Calculated properties

## PbSe, free-standing 2D crystal, uniaxial strain of -0.5% in the sheet plane, transverse to the shortest primitive vector
revPBE results
calculated band gap: 1.22 eV

## Be2RuPt in P4/mmm, at 8 GPa
DFT (PBEsol) results
remark: without LO-TO splitting
highest zone-center phonon frequency: 530 cm⁻¹